{"formula": "fcc Cu Σ13 (510)[001] symmetric tilt grain boundary containing O", "case": "one segregated atom for every 0.98 nm² of boundary", "xc": "DFT (r2SCAN)", "remark": "not checked against measurements", "segregation energy to the free surface from an interstitial site in bulk copper, solute left where cleavage leaves it (negative if bound) [eV]": -2.23}